Calculated properties

We ran PBEsol on r²SCAN+rVV10 geometries on a free-standing (111) film of 6 cation layers cut from polar orthorhombic (Pca21) HfO2 (polar axis c, with 1 × (OH⁻ added on the positive face and H⁺ added on the negative face), doped with 1 Ti for Hf per 45 Å² cell, dopants in the outermost cation layer at the polarization's negative face) (remark: the same calculation in r2SCAN+rVV10 missed its lab check) and found that its ΔE_seg(Ti) referenced to the slab centre (favourable if < 0) is -0.267 eV per Ti.